{"compound": "Cd3 Mg1 S2 Se2", "space_group": "R3m", "system": "(2,2) superlattice", "method": "DFT (r2SCAN)", "harmonic average of the effective mass of holes over crystal directions [m₀]": 0.414}